First-principles data

When Zr4CoPd in P4/mcc is calculated with r2SCAN, the colour CIELAB (L*) is 81, the colour CIELAB (a*) is 2, the colour CIELAB (b*) is 4 and the colour CIELAB (C*) is 5.
When MoRh2Ir in Amm2 is calculated with r2SCAN, the colour CIELAB (L*) is 85, the colour CIELAB (a*) is 1, the colour CIELAB (b*) is -2 and the colour CIELAB (C*) is 2.
When Ti2SiP3 in P-4m2 is calculated with r2SCAN, the colour CIELAB (L*) is 78, the colour CIELAB (a*) is -3, the colour CIELAB (b*) is 1 and the colour CIELAB (C*) is 3.
We ran r2SCAN on Ba2Ag15Ga2 in R-3m and found that its colour CIELAB (L*) is 88, its colour CIELAB (a*) is 1, its colour CIELAB (b*) is 6 and its colour CIELAB (C*) is 6.
When Ca2TiPt7P3 in I-4m2 is calculated with r2SCAN, the colour CIELAB (L*) is 77, the colour CIELAB (a*) is 0.00, the colour CIELAB (b*) is 2 and the colour CIELAB (C*) is 2.
When Ti4MoSe4 in I4/m is calculated with r2SCAN, the colour CIELAB (L*) is 77, the colour CIELAB (a*) is -1, the colour CIELAB (b*) is 8 and the colour CIELAB (C*) is 8.
When MoRhPd in I4mm is calculated with r2SCAN, the colour CIELAB (L*) is 85, the colour CIELAB (a*) is -1, the colour CIELAB (b*) is 0.00 and the colour CIELAB (C*) is 1.
When TaRuRhZn in F-43m is calculated with r2SCAN, the colour CIELAB (L*) is 76, the colour CIELAB (a*) is 4, the colour CIELAB (b*) is 0.00 and the colour CIELAB (C*) is 4.
When Mg8Pt2Sn in C2/m is calculated with r2SCAN, the colour CIELAB (L*) is 86, the colour CIELAB (a*) is -1, the colour CIELAB (b*) is 2 and the colour CIELAB (C*) is 3.
When Ta4NbSn2 in R-3m is calculated with r2SCAN, the colour CIELAB (L*) is 76, the colour CIELAB (a*) is 2, the colour CIELAB (b*) is 0.00 and the colour CIELAB (C*) is 2.
When Ta4ZnSi in P4/mcc is calculated with r2SCAN, the colour CIELAB (L*) is 78, the colour CIELAB (a*) is -2, the colour CIELAB (b*) is 2 and the colour CIELAB (C*) is 3.
When Ti2RhC in R-3m is calculated with r2SCAN, the colour CIELAB (L*) is 77, the colour CIELAB (a*) is -1, the colour CIELAB (b*) is 1 and the colour CIELAB (C*) is 1.
When TiBi in P63/mmc is calculated with r2SCAN, the colour CIELAB (L*) is 74, the colour CIELAB (a*) is -1, the colour CIELAB (b*) is 3 and the colour CIELAB (C*) is 3.
We ran r2SCAN on SrLa2Pt2 in P4/mbm and found that its colour CIELAB (L*) is 73, its colour CIELAB (a*) is 5, its colour CIELAB (b*) is 8 and its colour CIELAB (C*) is 9.
When RhIr3 in Cmmm is calculated with r2SCAN, the colour CIELAB (L*) is 90, the colour CIELAB (a*) is 0.00, the colour CIELAB (b*) is 0.00 and the colour CIELAB (C*) is 0.00.
When Sc2NiRh in P4/mmm is calculated with r2SCAN, the colour CIELAB (L*) is 67, the colour CIELAB (a*) is 13, the colour CIELAB (b*) is 7 and the colour CIELAB (C*) is 15.
We ran r2SCAN on ScTi2NiCu2Al3 in Amm2 and found that its colour CIELAB (L*) is 78, its colour CIELAB (a*) is 2, its colour CIELAB (b*) is 5 and its colour CIELAB (C*) is 5.
We ran r2SCAN on Sr2Zn3Ga4Al in P-4m2 and found that its colour CIELAB (L*) is 79, its colour CIELAB (a*) is -1, its colour CIELAB (b*) is 1 and its colour CIELAB (C*) is 2.
We ran r2SCAN on Zr5Ga6 in Cmmm and found that its colour CIELAB (L*) is 73, its colour CIELAB (a*) is 2, its colour CIELAB (b*) is 2 and its colour CIELAB (C*) is 3.
When Sc6AgAl5 in Cmmm is calculated with r2SCAN, the colour CIELAB (L*) is 80, the colour CIELAB (a*) is 1, the colour CIELAB (b*) is 5 and the colour CIELAB (C*) is 5.
We ran r2SCAN on La3Au8Sn3 in Immm and found that its colour CIELAB (L*) is 83, its colour CIELAB (a*) is 1, its colour CIELAB (b*) is 6 and its colour CIELAB (C*) is 7.
When PtZnGe in P4/nmm is calculated with r2SCAN, the colour CIELAB (L*) is 80, the colour CIELAB (a*) is 1, the colour CIELAB (b*) is 1 and the colour CIELAB (C*) is 1.
We ran r2SCAN on Rh in Fm-3m and found that its colour CIELAB (L*) is 93, its colour CIELAB (a*) is 0.00, its colour CIELAB (b*) is 4 and its colour CIELAB (C*) is 4.
We ran r2SCAN on Y4Au9Al13 in P-6m2 and found that its colour CIELAB (L*) is 76, its colour CIELAB (a*) is 3, its colour CIELAB (b*) is -2 and its colour CIELAB (C*) is 3.